CuTe6Th2 [Pm], ion: Cu, by: vacancy, directions: 1 by r2SCAN+rVV10 (on a learned potential's structures, which DFT didn't relax again where its forces were small, with any size correction from that potential's own relaxations) => Cu vacancy migration barrier 0.51 eV